Computed values

amorphous In-Zn oxide (In:Zn = 1:2), O atom (bonded to 1 In and 3 Zn; 3.04 Å from the defect) at interstitial H (charge -1; as a hydroxyl; nearest metals Zn at 2.3 Å, Zn at 2.5 Å, In at 2.6 Å, In at 2.6 Å and In at 2.8 Å) | HSE06 on r²SCAN geometries (remark: such values missed their lab check; a learned potential made the glass; it may ionize in a larger cell; metals trap two of the electrons, and in HSE06 such forms are almost never as stable as charge +1; includes a lasting rearrangement of the glass) | C_Q (e²qQ/h) of ¹⁷O -2.06 MHz
NH$_2$ on an otherwise clean Ru(10$\bar{1}$0) surface, associative (non-dissociative) adsorption at 1.09 nm⁻² | r²SCAN+rVV10 | net Bader charge of the adsorbate -0.35 e | Δφ upon adsorption -0.41 eV | absolute value of the Hirshfeld magnetic moment on the adsorbate 0.00 μB
a-InGaZnO$_4$ functionalized with OH at 6.9 groups/nm², C atom (bonded to 3 H and C; one of 4 alike) of intact adsorbed Hf(NEtMe)4, surface coverage 0.43 nm⁻² | r²SCAN ΔSCF on r²SCAN+rVV10 geometries (remark: not checked against measurements; one small patch, and a learned potential made the glass; the surface is metastable, as it has a lower form; at best metastable, as a reacted form is lower) | C 1s binding energy shift relative to C bonded to 3 H and one C in gas-phase Hf(NEtMe)4 -0.30 eV | C 1s initial-state shift with respect to C bound to 3 H and C in the gas-phase Hf(NEtMe)4 molecule 0.36 eV | final-state (screening) contribution to the C 1s core-level shift relative to C bonded to 3 H and C in gaseous Hf(NEtMe)4 -0.66 eV
amorphous SiO$_2$ with fluorine, reconstructed, one impact of a neutral 15 eV Ar atom, incident along the normal, aimed at a point 0.1 Å from the highest atom, which is F, on a line that passes 0.10 Å from F 0.8 Å above the top and 1.02 Å from Si 0.4 Å below the top, slab at 0 K, depths below the host's highest atom, negative above it | r²SCAN molecular dynamics (remark: the total energy wasn't well conserved; one trajectory, not a mean; a learned potential made the glass) | E$_{kin}$ of the slab at 111.8 fs 5.61 eV | E$_{kin}$ of the slab at 153.2 fs 5.50 eV | E$_{kin}$ of the slab at 279.1 fs 3.85 eV | E$_{kin}$ of the slab at 405.1 fs 2.91 eV | E$_{kin}$ of the slab at 573.1 fs 2.20 eV | E$_{kin}$ of the slab at 699.1 fs 1.80 eV
Al [#225], As randomly substituted for Al, defect-to-lattice-site ratio 2.9:100 | LDA on PBEsol geometries | Fermi-level DOS per atom 0.41 states/(eV atom)
fluorinated monoclinic HfO2(-111), with 18.3 F per nm², C atom (bonded to 3 H and N; one of 8 alike) of intact adsorbed Sn(NMe2)4, coverage 0.76 per nm² | HSE06 ΔSCF on r²SCAN+rVV10 geometries (remark: not checked against measurements; the surface is metastable, as it has a lower form; a bond of the surface opens) | C 1s XPS peak shift in binding energy, referenced to the C site bonded to 3 H and N in the gas-phase TDMASn precursor 1.70 eV
a shorted capacitor of polar (Pca21) HfO2 (001) between Mo(110) electrodes, 8 cation planes thick, bcc Mo strained to fit the film, abrupt single-domain model, polarization counted from cubic fluorite, with 1/2 O removed for each outermost cation at its top interface, polarized away from the top interface, planes counted from the interface that the polarization points away from | r²SCAN+rVV10 (remark: not checked against measurements) | avg. cation Bader charge, cation plane no. 1 2.28 e | avg. cation Bader charge, cation plane no. 2 2.65 e | avg. cation Bader charge, cation plane no. 3 2.65 e | avg. cation Bader charge, cation plane no. 4 2.65 e | avg. cation Bader charge, cation plane no. 5 2.65 e | avg. cation Bader charge, cation plane no. 6 2.66 e
fluorinated anatase TiO$_2$(101) with 5.2 terminal and 5.2 bridging F per nm², etch step *TiF + HF(g) → *TiF-F + H (on 1 O), where F is shared with Ti (HF splitting its H-F bond), at a site with one Ti that starts bonded to O at 1.86, O at 1.93, O at 1.93, O at 1.96, O at 2.00 and F at 1.98 Å, 1.16 nm² cell | HSE06-D3(BJ)//r²SCAN+rVV10 (remark: the product has a lower form) | calculated E$_g$ of the thin slab with adsorbed products, surface states included 4.08 eV
dissociation of adsorbed CH$_3$CHC into adsorbed CH$_2$CHC and H on Mo/Si-terminated tetragonal MoSi$_2$(110) | rev-vdW-DF2 | r(C···H) of the scissile bond in the transition structure 1.62 Å | magnitude of the TS imaginary frequency with the slab atoms held fixed 759 1/cm | net Bader charge of the adsorbate at the transition state -1.89 e | zero-point energy correction to the forward activation energy -0.13 eV
reaction of Si(OH)F$_2$–OSiH$_3$ (model compound for SiO$_2$) with H$_3$PO$_4$ and the H$_3$O⁺ ion that cleaves the Si–O linkage in water, with 3 extra water molecules treated explicitly, 1 mol L⁻¹ preassembled etchant, via an associative pathway | ωB97M-V/SMD//B3LYP-D4 (remark: this method missed its lab check) | electronic energy of the post-reactive complex measured from the reactants at infinite separation -26.2 kJ mol⁻¹
gaseous YCl2(NMe2), name: dichloro(dimethylamido)yttrium | ωB97M-V without VV10//ωB97X-D3(BJ) | total dipole moment 2.85 D
B1 MgO, Al$_{Mg}$–B$_{Mg}$ pair, charge +1, Cs symmetry, local vibrational mode: the highest of 3 | r²SCAN | KE(defect B)/KE(mode) 0.67 | fractional contribution to the kinetic energy of the mode from one oxygen atom located 1.54 Å from the defect boron 0.11 | fraction of the mode's kinetic energy on an O atom 1.55 Å from the defect's B (larger fraction of 2 such atoms) 0.07 | mode kinetic energy fraction on O at 1.55 Å from the defect B atom (lower value of 2 such neighbors) 0.04 | angle of the mode eigenvector to a ⟨110⟩ axis at the defect's boron atom 17 degrees
bare In0.5Ga0.5As(110), etch step (*As)(*Cl)GaCl2 → the surface without it + GaCl3(g) (GaCl3 leaving; once the site has reacted with 3 Cl2), 1.46 nm² cell | r²SCAN+rVV10 (remark: not checked against measurements; no saddle was found; the alloy is an ordered stand-in) | energy barrier 1.21 eV
non-crystalline Ga$_2$O$_3$, reaction Ga-O + HF → Ga-F + H-O of one molecule with one Ga-O bond, precursor complex for attack at the Ga of one GaO5 unit, on a typical 1.84 Å bond whose leaving O is shared by 3 Ga at 99° and 129° to it | r²SCAN+rVV10 (remark: a learned potential made the glass; other bonds change too) | attacked-Ga Bader charge 1.94 e | Bader charge q(O) of the leaving atom -1.27 e | Bader charge q of the F from the incoming molecule -0.82 e | Bader charge of the transferred hydrogen 0.74 e
alpha-Al2O3 [R-3c], Mg on Al's site next to a vacancy of Al, in its lowest form at each charge | r²SCAN (remark: the pair may not be bound; not checked against measurements) | (-2/-3) triple acceptor level above the valence band 1.22 eV | shift per unit pressure of the (-2/-3) defect level measured from the valence band edge, E$_T$ − E$_V$ 12 meV/GPa | pressure coefficient of the (-2/-3) transition level relative to the conduction band, as depth below the CBM 38 meV/GPa
P occupying a lattice site of Si with additional H near the interface between a film of Al$_2$O$_3$ and its Si(001) substrate, 3.2 Å deep in Si, interface 1, top Al$_2$O$_3$/Si(001) interface | HISS (remark: one site in one model; shallow levels aren't counted; the passivant doesn't stay bonded at the defect) | q(E$_F$ = E$_{VBM}$), Si 2 e | stable charge state at the Si CBM 0.00 e
Al(N,N'-diisopropylacetamidinate)(CH$_3$)$_2$* → Al(CH$_3$)$_2$* + N,N'-diisopropylacetamidinate* on Al-terminated NiAl(100), iPr-amd: N,N'-diisopropylacetamidinate | RPBE//rev-vdW-DF2 | transition-state energy referenced to the vapour-phase reactant 0.79 eV
single Sc atom on Se-deficient freestanding monolayer 1T-HfSe$_2$, one Se atom removed from the top surface, at the first-order saddle point of the penetration path | r²SCAN+rVV10 (remark: the spin state depends on the k-mesh) | m$_{Hirshfeld}$(Sc) 0.05 μB | total spin moment of the cell 1 μB
amorphous Zn2SiO4, reaction Si-O + NH3 → Si-NH2 + H-O of one molecule with one Si-O bond, at one 1.61 Å bond picked as typical, with the attacked Si bonded to 4 O, and the leaving O to 1 Si and 2 Zn at angles of 108° and 143° to the bond | rev-vdW-DF2 on r²SCAN+rVV10 geometries (remark: barely checked against measurements; a learned potential made the glass; other bonds change too; probably about 0.2 eV too low, to judge by coupled cluster on molecules; the search is unsure in glasses with a metal; the attacked bond doesn't fully break) | energy of the transition state with respect to the separated reactants (free molecule and glass) 1.97 eV
monoclinic ZrO$_2$, C$_{O}$–Ga$_{Zr}$ pair, charge state +1, at the O site coordinated by 3 Zr at 2.05–2.16 Å | r²SCAN (remark: such values missed their lab check) | ΔE$_B$(O 1s) w.r.t. perfect bulk (initial-state approx., 1 atom, 5.0 Å from defect center) 0.47 eV
regular O atom (as a self-trapping site) near the interface of amorphous HfO2 on amorphous SiO2, 4.6 Å from interface 2 in a-HfO$_2$, coordinated by 2 Hf | HSE (remark: one site in one model; the glass itself may hold the carrier; the defect moves or rebonds away from this site; not converged with the cell's size; this method missed its lab check; includes rebonding) | ΔQ = (Σ m$_i$ ΔR_i²)^½ between charge states +3 and 0 21.6 amu^½ Å
CaF$_2$ [#225], point defect Re$_{Ca}$, each chemical potential set to the energy per atom of the pure element | rev-vdW-DF2 with HSE06 band edges (remark: not checked against measurements) | energy of defect formation with the Fermi level at the gap centre 9.91 eV | preferred defect charge q with the electron chemical potential at mid-gap 1 e
Si3≡C• dangling bond near the SiO$_2$/4H-SiC polar-face interfaces, model 3, 0.7 Å into the 4H-SiC from interface 2, the C face, (000-1), of 4H-SiC against SiO2, total charge 0, reaction: C-H → bare C + H in a nearby bond | r²SCAN + harmonic transition-state theory (remark: one path at one site in one model; the bonds that change differ from those named; only H's modes are counted; no tunnelling; the same calculation in HSE06 missed its lab check) | hydrogen-to-deuterium isotope effect on the forward reaction rate at 125 °C 3.4 | hydrogen-to-deuterium isotope effect on the forward reaction rate at 400 °C 2.2 | hydrogen/deuterium rate ratio of the back reaction at 125 °C 3.2 | hydrogen/deuterium rate ratio of the back reaction at 400 °C 2.1
wurtzite BeO [#186], point defect W$_{Be}$ | r²SCAN with HSE06 band edges (remark: spin-orbit coupling matters here, and is left out; less sure for a partly filled d or f shell; an unsure finite-size correction; the host's gap may be too narrow) | (+4/+3) transition level above the valence band 1.25 eV | (+4/+3) transition level below the conduction band 8.32 eV | (+3/+2) triple donor level above the valence band 2.19 eV | (+3/+2) triple donor level below the conduction band 7.38 eV | (+2/+1) double donor level above the valence band 4.60 eV | (+2/+1) double donor level below the conduction band 4.96 eV
wurtzite AlN, point defect Sb$_{N}$, charge +3, spin 3/2, about C3v symmetry, nucleus: Sb with 4 Al at 2.54 to 2.55 Å, part of the defect and with the most spin | HSE (remark: the ground state is unsure; the isotropic part lacks core polarization) | A$_{iso}$(¹²¹Sb) 35.3 MHz | axial hyperfine parameter b of ¹²¹Sb (A∥ = A$_{iso}$ + 2b) -8.71 MHz
diamond(111), with one H on each top C atom, after adsorbing 2.3 H per nm², reaction 1/2 H2(g) → H(surface), 0.88 nm^2 surface supercell | HSE06//r²SCAN+rVV10 (remark: r2SCAN+rVV10 missed its lab check on metals; a rebuilt layer, which a real surface needn't reach) | cumulative average reaction energy up to this coverage, starting from zero 1.14 eV
amorphous In-Ga oxide (In:Ga = 1:2), Ga atom (with a share of the trapped electrons; neighbours O at 1.84, 1.90 and 1.93 Å; nearest metal Ga at 2.64 Å; 1.62 Å from the defect) at an O vacancy (charge 0; the missing O was bonded to 1 In and 3 Ga; nearest metals Ga at 1.6 Å, Ga at 1.7 Å, Ga at 2.3 Å, In at 2.7 Å and Ga at 3.2 Å) | r²SCAN (remark: not checked against measurements; a learned potential made the glass; with the core hole its sign may differ) | Ga 1s BE shift (initial state only) vs. mean Ga BE of the defect-free film -0.22 eV | initial-state gallium 1s core-electron binding energy minus that of the same atom without the defect -0.01 eV
clean Ti(0001), surface Ti atom (bonded to H and 9 Ti; 0.1 Å below the adsorbate-free surface's top heavy atom; one of 2 alike) beside reacted SiMe3(NMe2) (split into C5H14NSi (on Ti) and H (on Ti)), surface coverage 0.84 nm⁻² | r²SCAN on r²SCAN+rVV10 geometries (remark: other products may be lower) | ground-state partial charge on Ti from Bader analysis 0.00 e | Bader charge on Ti in the core-hole state, including the charge of the hole -0.58 e | CLS_max − CLS_min for Ti 2p3/2 over like atoms (initial state) 0.11 eV
rutile SnO$_2$ [#136], interstitial Pd (Pd$_{i}$) diffusion, path: the lowest for long-range travel along one line, charge +2 | HSE (remark: not checked against measurements) | E$_m$ 0.88 eV | pressure derivative of the migration barrier, dE_m/dP 0.2 Å³ | biaxial strain sensitivity of the activation energy for migration, (001) plane, tension positive -30 meV/% | strain derivative of the migration barrier for uniaxial stress along [100] (tensile strain positive) -6 meV/%
Ga_Zn-doped cubic ZnS (F-43m) at 1.56% Zn-site occupancy (4.0×10^20 cm^-3), periodic charge-neutral doping, pristine r2SCAN lattice constants, SOC not included | r²SCAN (remark: not checked against measurements) | net magnetic moment per dopant 0.93 μB | magnetic moment of the gallium atom 0.28 μB | magnetic moment μ$_{NN}$ on the neighbors of Ga 0.35 μB
a-InGaZnO (In:Ga:Zn = 1:3:6), O atom (bonded to 2 Ga and 1 Zn; 3.27 Å from the defect) at an O vacancy (charge +2; the missing O was bonded to 1 Ga and 3 Zn; nearest metals Zn at 2.2 Å, Ga at 2.3 Å, Zn at 2.5 Å, Zn at 2.6 Å and Ga at 3.1 Å) | r²SCAN (remark: such values missed their lab check; a learned potential made the glass; includes a lasting rearrangement of the glass) | C_Q (e²qQ/h) of ¹⁷O 4.49 MHz | asymmetry η$_Q$ of the quadrupole coupling tensor 0.69
Ca-substituted wurtzite ZnS (8.33% cation-site substitution), stress-free, Zn$_{44}$Ca$_4$S$_{48}$ SQS supercell, one configuration | HSE06 on r²SCAN+rVV10 geometries (remark: this method missed its lab check) | calculated bandgap (counting any defect levels) 3.48 eV